Simulation summary

According to MACE-MPA-0 (machine-learned potential), trigonal Hf₃MoAl₂ [P3̄m1, #164] has a volume of 18.3 Å³ per atom.

According to PBEsol, tetragonal MgZrN₂ [I4₁/amd, #141] has a calculated smallest direct gap of 0.496 eV.

According to HSE06, tetragonal KLiMgS₂ [I4̄m2, #119] has a calculated band gap of 4.25 eV.

According to v2-sregTM, tetragonal MnInAl [P4₂/mmc, #131] (remark: not the ground state) has a density of states within about 0.2 eV of the Fermi level of 0.436 states/eV per atom, a spin polarisation near the Fermi level of 1.12 % and a largest spin moment on one atom of 2.151 μB.

According to SevenNet-l3i5 (machine-learned potential), MnFe2Ga [Fm-3m] (remark: not the ground state) has a lowest optical phonon at the zone centre (negative if imaginary) of 78.03 cm⁻¹.

At the PBEsol level, tetragonal CaCd₂ZnTe₄ [I4̄, #82] shows a formation energy of -0.59 eV per atom.

At the HSE06 level, tetragonal CaCdGe [P4/nmm, #129] shows a density of states within about 0.2 eV of the Fermi level of 0.134 states/eV per atom, a shear modulus (Hill average) of 32.10 GPa, a Young's modulus (Hill average) of 79.69 GPa, an elastic constant C11 of 101.8 GPa, an elastic constant C12 of 20.33 GPa and an elastic constant C13 of 30.27 GPa.

At the PBEsol level, orthorhombic Mo₂CSi [Pmm2, #25] shows a phonon-limited resistivity at 300 K of 27.8 μΩ cm.